Calculations on ordered Hg<sub>0.5</sub>Cd<sub>0.5</sub>SiAs<sub>2</sub> [I-4, no. 82] with HSE06 yield a theoretical direct gap E<sub>g</sub>^dir of 0.97 eV, a theoretical electronic band gap E<sub>g</sub> with SOC included of 0.91 eV, a calculated density of 5.79 g/cm3 and a decomposition energy (negative if stable) of 10 meV/atom.